Simulation summary

- VNbCN (I41md): SevenNet-l3i5 (machine-learned potential) lowest optical-branch frequency at the BZ center (negative for an imaginary mode) 77.44 cm⁻¹